Computed values

Calculations on a Σ = 3 (112) boundary in tungsten with carbon occupying interstice 1 (2-fold cell) with LDA (SIESTA, on a learned potential's structure, single-ζ) yield a specific resistance AR of 0.9803 fΩ m².
Calculations on the Ru(112̄2) GB with C_i at site 2 with r2SCAN yield a segregation energy normalized by the number of defects of -0.111 eV, a grain boundary excess energy of 0.71 J m-2, a GB excess volume of 0.346 Å and a specific resistance AR of 0.6169 fΩ m².
With HSE06 with spin–orbit coupling, we obtain for S for Si in the film (site 5, with 6 Ti and 2 Si as neighbours) at a contact of amorphous Ti0.50Si0.50 on Si, sample 6 a segregation energy with respect to a bulk site of -2.47 eV and an electron injection barrier shift of -0.0239 eV.
Calculations on sample 2 of the a-Ti₀.₅₀(Si,Ge)0.50/Si₀.₅Ge₀.₅ contact stack with C-for-Ge substitution in the amorphous layer (site 1, local environment: 3 Ti, 3 Ge) with HSE06 with spin–orbit coupling yield a segregation energy with respect to a bulk site of -0.219 eV and an electron injection barrier shift of 0.102 eV.
Calculations on Sb_Si at the a-Ti₀.₅₀Si₀.₅₀/Si contact (plane 3, site 1, 4 Si neighbours, sample 7) with r2SCAN (VASP, relaxed, force limit: 0.01, spin orbit: False) yield a segregation energy with respect to a bulk site of 0.0335 eV, an electron injection barrier shift of -0.383 eV and a volume change on adding the dopant of 8.28 Å³.
With LDA (SIESTA, unrelaxed, basis: double-ζ polarised, transmission mesh ang: 100), we obtain for a (101̄1) Ru GB with S solute occupying the substitutional site with more free volume a specific resistance AR of 0.6193 fΩ m².
Calculations on In for Si in plane 3 (site 1, with 3 Ge and 1 Si as neighbours) at a contact of amorphous Ti0.50(Si,Ge)0.50 on Si0.5Ge0.5, sample 4 with a tunnelling model on HSE06 with spin–orbit coupling yield a log10 of the specific contact resistivity in Ω·cm² of -9.08.
With PET-MAD (a learned potential), we obtain for a Σ5(210) grain boundary in Ir with B in hole 1 and Cl for its roomy atom a segregation energy normalized by the number of defects of -1.20 eV and a GB excess volume of 1.57 Å.
Calculations on In_Ge at the a-Ni₀.₅₀Ge₀.₅₀/Ge contact (plane 2, site 1, 4 Ge neighbours, sample 1) with r2SCAN (VASP, relaxed, spin orbit: False) yield a segregation energy with respect to a bulk site of 0.194 eV, an electron injection barrier shift of 0.0972 eV and a volume change on adding the dopant of -0.851 Å³.
Calculations on carbon moving between two NH-substituted O sites by way of Ge in place of Si⁴⁺ at the -1.0%-strained interface between Si(001) and SiO₂ (model A, Si–O–Si angles of 126° and 162° around site 4) with PET-MAD (a learned potential) yield an energy change ΔE of the diffusion jump of 1.65 eV and an E_mig of 2.61 eV.
With PET-MAD (a learned potential), we obtain for Rb migrating along O-Si⁴⁺-O in a-SiO₂ (model D, around site 17, Si-O-Si angles 116° and 177°) a formation energy (reference: atom in c-Si) of -8.27 eV and an energy change ΔE of the diffusion jump of 2.81 eV.
With r2SCAN, we obtain for a Σ19(116) grain boundary in Cu (structure 2) with O at interstitial site 1 a segregation energy normalized by the number of defects of -0.911 eV, a grain boundary excess energy of 0.467 J m-2, a GB excess volume of 0.354 Å and a specific resistance AR of 0.3243 fΩ m².
With PET-MAD (a learned potential), we obtain for Si hopping along Si³⁺-Si³⁺-O at a Si(110)/SiO2 interface, model H (entry 10: Si-Si 2.32 Å, Si-O-Si 122°) a formation energy (reference: atom in c-Si) of 3.72 eV and an energy change ΔE of the diffusion jump of 0.195 eV.
Calculations on H₃Sn–Cl bond insertion by AlI with MP2 (Psi4) yield a prereactive complex binding energy of 24.80 kJ mol⁻¹, an activation barrier for insertion of 14.92 kJ mol⁻¹ and an overall reaction energy of -185.64 kJ mol⁻¹.
With PET-MAD (a learned potential), we obtain for a -3.7% strained Ir/Ir/Ru(0001) slab with adsorbed O atoms an adsorption energy of oxygen at a coverage of 1/4 ML of -2.71 eV, an E_ads(O) from 1/4 to 1/2 ML of -2.20 eV, an adsorption energy E_ads of the O added between 1/2 and 1 ML of -0.419 eV and a perpendicular stretch frequency ν⊥ of O adatoms at 1/4 ML of 568 cm-1.
With the mean of r2SCAN and BEEF-vdW, we obtain for O₂ on a Nb(110)-supported Au monolayer at +8% strain with no preadsorbed species (remark: a saddle wasn't confirmed) a ΔE‡(O₂ dissociation) of 0.61 eV, an E_ads(O₂, dissociative) of -3.35 eV and a work function of the surface before the arrival of O₂ of 4.45 eV.
With PET-MAD (a learned potential), we obtain for oxygen on a monolayer of Zn on Al(111) an adsorption energy of oxygen at a coverage of 1/4 ML of -3.52 eV, an E_ads(O) from 1/4 to 1/2 ML of -3.17 eV, an adsorption energy E_ads of the O added between 1/2 and 1 ML of -1.30 eV and a perpendicular stretch frequency ν⊥ of O adatoms at 1/4 ML of 286 cm-1.
Calculations on oxygen on a monolayer of Ti on Ir(111) at +4% strain with HSE06 (our DFT code) yield an adsorption energy of oxygen at a coverage of 1/4 ML of -7.06 eV and a work function at 1/4 ML relative to the clean surface of 0.50 eV.
Calculations on B_Si at the a-Co₀.₅₀Si₀.₅₀/Si contact (plane 3, site 1, 4 Si neighbours, sample 3) with r2SCAN yield a volume change on adding the dopant of -10.5 Å³, a residual energy E_res after removing the dopant of -0.022 eV and an absolute residual ΔV after dopant removal of 0.38 Å³.
Calculations on a single Li atom moving along the O–Si⁴⁺–O linkage around site no. 31 (θ(Si–O–Si) = 157°, 141°) at the model B Si(001)–SiO₂ interface with -1.5% applied strain and a total charge of +1 with PET-MAD (a learned potential) yield a formation energy referenced to the atom in crystalline Si and the host in the same charge state of -1.18 eV and an energy change ΔE of the diffusion jump of -0.145 eV.
Calculations on oxygen on a monolayer of Cu on Rh on Ru(0001) at +3% strain with the mean of r2SCAN and BEEF-vdW yield an adsorption energy of oxygen at a coverage of 1/4 ML of -1.84 eV, an E_ads(O) from 1/4 to 1/2 ML of -0.962 eV, an adsorption energy E_ads of the O added between 1/2 and 1 ML of 0.333 eV and an energy change on swapping the surface and subsurface layers under oxygen of 0.26 eV atom⁻¹.
Calculations on O₂/Re(0001) (strain ε = -4.5%, θO = 3/4 ML) with BEEF-vdW (Quantum ESPRESSO) yield a ΔE‡(O₂ dissociation) of 0.49 eV and an E_ads(O₂, dissociative) of -5.69 eV.
Calculations on a Σ11(332) grain boundary in Mo with S in hole 3 and O for its roomy atom and O for its tight atom with PET-MAD (a learned potential) yield a segregation energy normalized by the number of defects of -2.10 eV and a GB excess volume of 1.51 Å.
With PET-MAD (a learned potential), we obtain for a 2-fold supercell of the molybdenum Σ3(112) grain boundary containing an open-site vacancy and substitutional sulfur on the compressed site a segregation energy normalized by the number of defects of -0.847 eV, a grain boundary excess energy of 1.21 J m-2 and a GB excess volume of 0.848 Å.
With PET-MAD (a learned potential), we obtain for B jump around site 27 at Si(001)/SiO₂ (model B, path Se→Si⁴⁺→O, Se on one O site, Si-O-Si = 153°, 144°) an energy change ΔE of the diffusion jump of 1.48 eV and an E_mig of 2.57 eV.
Calculations on oxygen on a monolayer of Re on Ru(0001) at +1.2% strain with PET-MAD (a learned potential) yield an adsorption energy of oxygen at a coverage of 1/4 ML of -4.38 eV, an E_ads(O) from 1/4 to 1/2 ML of -4.43 eV, an adsorption energy E_ads of the O added between 1/2 and 1 ML of -3.82 eV and a perpendicular stretch frequency ν⊥ of O adatoms at 1/4 ML of 526 cm-1.
With a tunnelling model on r2SCAN (VASP, relaxed), we obtain for B for Si in plane 3 (site 1, with 1 Ge and 3 Si as neighbours) at a contact of amorphous Ti0.33(Si,Ge)0.67 on Si0.5Ge0.5, sample 3 a log10 of the specific contact resistivity in Ω·cm² of -9.39.
With HSE06 with spin–orbit coupling, we obtain for P for Si in plane 1 (site 3, with 3 Ni, 2 Ge and 1 Si as neighbours) at a contact of amorphous Ni0.50(Si,Ge)0.50 on Si0.5Ge0.5, sample 3 a segregation energy with respect to a bulk site of -1.24 eV and an electron injection barrier shift of -0.124 eV.
With PET-MAD (a learned potential), we obtain for O adsorbed on monolayer Ti on Hf(0001) an adsorption energy of oxygen at a coverage of 1/4 ML of -7.45 eV, an E_ads(O) from 1/4 to 1/2 ML of -7.25 eV, an adsorption energy E_ads of the O added between 1/2 and 1 ML of -6.39 eV and a perpendicular stretch frequency ν⊥ of O adatoms at 1/4 ML of 468 cm-1.
Calculations on the insertion of SnHF into H3Si-PH2 with CCSD(T) at the basis limit yield a prereactive complex binding energy of 59.52 kJ mol⁻¹, an activation barrier for insertion of 90.73 kJ mol⁻¹ and an overall reaction energy of -70.98 kJ mol⁻¹.
With PET-MAD (a learned potential), we obtain for O₂ on the tungsten (110) surface at an oxygen coverage of 3/8 monolayer (oxygen placed next to the pair) a ΔE‡(O₂ dissociation) of 0.00 eV and an E_ads(O₂, dissociative) of -9.00 eV.
With HSE06 (CP2K, on a learned potential's structure), we obtain for the Si hop at the Si(001)/SiO₂ interface (model A, entry 25, path B_(Si⁰)–Si³⁺–O, r(Si–Si) = 2.34 Å, θ(Si–O–Si) = 140°) an energy change ΔE of the diffusion jump of -0.815 eV and an E_mig of 0.89 eV.